DFT results

PbTi3O7 (P21/m), under uniaxial strain of -1.5% in the [010] direction
functional: r²SCAN
maximum first-shell bond length around titanium: 2.297 angstrom
mean transverse normal strain: 0.582 %

Ti3MoSi4 (Pm), -1.5% biaxial strain in the (001) plane
functional: r²SCAN
maximum first-shell bond length around titanium: 2.755 angstrom
ε⊥ (normal to the (001) plane): 1.477 %

TiRuNi3Al3 (Amm2), under uniaxial strain of -0.8% in the [100] direction
functional: r²SCAN
maximum first-shell bond length around titanium: 2.951 angstrom
mean transverse normal strain: 0.227 %

Ti6NbAl5 (Cmmm), (010) biaxial strain, ε = +1.6%
functional: r²SCAN
maximum first-shell bond length around titanium: 3.405 angstrom
ε⊥ (normal to the (010) plane): -1.020 %

Co5CuTi6 (Cmmm), (100) biaxial strain, ε = -1%
functional: GGA-PBEsol
maximum first-shell bond length around titanium: 2.578 angstrom
ε⊥ (normal to the (100) plane): 1.153 %

TiSn2Pt2Se10 (C2/m), at 6 GPa
functional: r2SCAN+D3(BJ)
maximum first-shell bond length around titanium: 2.554 angstrom
relative change in volume ΔV/V0: -11.94 %

Ti5Pb (Cmmm), (001) biaxial strain, ε = -0.5%
functional: r²SCAN
maximum first-shell bond length around titanium: 3.078 angstrom
ε⊥ (normal to the (001) plane): 0.638 %

Ti4PtS10 (C2/m), +3% biaxial strain in the (001) plane
functional: r2SCAN+rVV10
maximum first-shell bond length around titanium: 2.464 angstrom
ε⊥ (normal to the (001) plane): -2.083 %

TiNbMo14 (Cmmm), -1.5% uniaxial strain along [001]
functional: r²SCAN
maximum first-shell bond length around titanium: 2.757 angstrom
mean transverse normal strain: 0.489 %

Ti4SnS10 (C2/m), (001) biaxial strain, ε = +3.6%
functional: HSE06+D3
maximum first-shell bond length around titanium: 2.507 angstrom
ε⊥ (normal to the (001) plane): -2.189 %

ZrTi2V6 (C2/m), at 5 GPa
functional: GGA-PBEsol
maximum first-shell bond length around titanium: 3.020 angstrom
relative change in volume ΔV/V0: -3.168 %

Ti2WAl2 (C2/m), at 15 GPa
functional: r²SCAN
maximum first-shell bond length around titanium: 3.243 angstrom
relative change in volume ΔV/V0: -8.346 %